Simulation summary

formula	symmetry	system	method	remark	formation energy from the elements [eV/atom]	experiment
rhombohedral C4NV4W	R-3m	-	HSE06	-	-0.48	-
orthorhombic lead(II) carbonate	Pmmn	-	r²SCAN	-	-1.44	PbCO3 (cerussite, Pnma): formation enthalpy -699.2 kJ/mol (298.15 K)
rhombohedral Co3Mn2	R-3m	-	PBEsol	-	0.11	-
cubic RuTi3	Pm-3n	-	r²SCAN	-	-0.28	-
rhombohedral AlNaO6PbSn	R3	-	PBEsol	-	-1.79	-
tetragonal Ag2Cu5	I4/mmm	Immm starting geometry	PBEsol	-	0.05	-
trigonal Mo2Sn2Te10V	P-3m1	-	LDA	doubtful: it includes the strain energy of another functional's geometry	-0.01	-
NaSbTe2	C2/c	-	r²SCAN	doubtful: it includes the strain energy of another functional's geometry	-0.52	-